Simulation summary

At the DFT-LDA level, MoClI3 (space group P63mc) (remark: doubtful: it includes the strain energy of another functional's geometry) shows a ΔH$_f$ of -0.44 eV/atom.